SrCaZr2O6 (space group P4/mmm) | MACE-MPA-0 (machine-learned potential) | elastic tensor component C11: 319.0 GPa | elastic tensor component C12: 80.90 GPa | elastic tensor component C13: 77.76 GPa | elastic tensor component C33: 322.0 GPa | elastic tensor component C44: -5.56 GPa